First-principles data

Li2PtAl (space group F-43m); optPBE-vdW; density of electronic states g(E) within roughly 0.2 eV on either side of the Fermi level 0.348 states/eV per atom; avg. Fermi velocity vF 8.419 10⁵ m/s; directionally averaged bare plasma frequency 7.212 eV; direction-averaged ρλ 8.821 10⁻¹⁶ Ω m²
Ti4WRu3 intermetallic (space group P4/mmm); r2SCAN; heat of formation -0.6 eV atom⁻¹